When gamma-InSe (shear strain of +3.38% between the [1-100] and [11-20] directions) is calculated with GW (G0W0 from r²SCAN), the computed Eg is 1.4 eV. In the lab, unstrained InSe (γ, R3m) shows a band gap of 1.29 eV.
When ReHf2S3Te3 in P3m1 is calculated with DFT-LDA, the mean atomic volume is 23 Å³ per atom.
When MgGeP2 in I-42d (shear strain of +1.5% between the [100] and [001] directions) is calculated with r²SCAN, the computed direct band gap is 1.716 eV. When unstrained MgGeP2 (sphalerite, F-43m) is measured, the band gap is 2.0 eV.
When Ru4CaSrP4 in Cmmm is calculated with LAK (remark: doubtful: it includes the strain energy of another functional's geometry), the excess enthalpy over a mechanical mixture of I4/mmm SrRu2P2 and I4/mmm CaRu2P2 is 30.11 meV per atom.
We ran HSE on SrCa2N2 in P-3m1 and found that its computed direct band gap is 2.944 eV.
We ran MACE-MPA-0 (machine-learned potential) on InAu2Mg3 in P4/mmm and found that its C44 is 28.02 GPa, its VRH Poisson's ratio is 0.331, its polycrystalline longitudinal sound velocity is 3.168 km/s, its polycrystalline transverse sound velocity is 1.591 km/s and its Debye temperature ΘD from the average sound velocity is 196.6 K.
When V2Pd5Pt in I4/mmm is calculated with HSE (remark: not the ground state), the magnetization M is 0.4 μB/atom.
We ran GGA-PBEsol on MnBaO2 in Cmcm (keeping the BaCuO2 lattice) and found that its magnetization M is 0.9 μB/atom.
We ran optB88-vdW on AlGaSrS4 in P4/nbm and found that its mean atomic volume is 24 Å³ per atom.
When SnCuSc in P63mc is calculated with r²SCAN, the ρλ figure of merit for c-axis transport is 101.4 10⁻¹⁶ Ω m².
We ran HSE on PbZn4Te2Se3 in Cm and found that its computed direct band gap is 2.299 eV.
When Ga2Pt2SrBa in P-3m1 is calculated with MACE-MPA-0 (machine-learned potential), the mean atomic volume is 26 Å³ per atom.